compound & theory & remark & result \\
\hline
the gas-phase reaction CH2CCHC(CH2)OH → CH2CCCCH2 + H2O & ωB97M(2)//PBE0-D3(BJ) & the same calculation in ωB97M-V missed its lab check on main-group barriers & activation enthalpy ΔH‡ at 298 K, one step 324.8 kJ mol⁻¹ \\
gas-phase reaction WEt6 + H2O → WEt5(OH) + C2H6 & ωB97M-V//PBE0-D3(BJ) & not checked against measurements; the barrier from the reactants' complex may be much higher & ΔH^‡ at 298 K for one step, referenced to isolated reactants 57.5 kJ mol⁻¹; ΔG‡ (298 K, 1 bar), one step, relative to separated reactants 104 kJ mol⁻¹; ΔG‡ (500 K, 1 bar), one step, relative to separated reactants 136 kJ mol⁻¹; ΔG‡ (700 K, 1 bar), one step, relative to separated reactants 167 kJ mol⁻¹ \\
addition reaction MoO$_2$Cl$_2$ + Si$_2$H$_6$ → MoO(SiH$_3$O)(SiH$_3$)Cl$_2$ in the gas phase & PW6B95-D3(BJ)//ωB97X-D3(BJ) & not checked against measurements & activation enthalpy ΔH‡ at 298 K for the singlet pathway from isolated reactants 112.8 kJ mol⁻¹ \\
gas-phase reaction Sb(OEt)3 + H2O → Sb(OH)(OEt)2 + EtOH & ωB97M-V//PBE0-D3(BJ) & not checked against measurements; the barrier from the reactants' complex may be much higher & ΔH^‡ at 298 K for one step, referenced to isolated reactants 39.1 kJ mol⁻¹; ΔG‡ (298 K, 1 bar), one step, relative to separated reactants 89 kJ mol⁻¹; ΔG‡ (500 K, 1 bar), one step, relative to separated reactants 123 kJ mol⁻¹; ΔG‡ (700 K, 1 bar), one step, relative to separated reactants 156 kJ mol⁻¹ \\